At the HSE level, InAl₅AsSb₅ [P3m1] shows a volume of 29.2 Å³/atom.
According to PBEsol+U, Cs3TaO2S2 [Imm2] has a volume of 34.4 Å³/atom.
According to r²SCAN, Sn₂Pb₉Si [P3m1] has a volume of 38.9 Å³/atom.
According to LDA, L12 ScIr₃ [Pm3̄m] has a volume of 14.4 Å³/atom.
At the rVV10 level, VNIBr3 [P-1] shows a volume of 28.7 Å³/atom.
At the r²SCAN level, Ba₃MgO [Pm3̄m] (-2% isotropic strain within the (001) plane) shows a volume of 34.7 Å³/atom.
At the r2SCAN+SOC level, Mo₂O₃ [R3̄c] (under uniaxial strain of +0.5% in the [112̄0] direction) shows a volume of 10.5 Å³/atom.
At the PET-MAD-S 1.6 (machine-learned potential) level, BaGeF₄ [Amm2] shows a volume of 18.1 Å³/atom.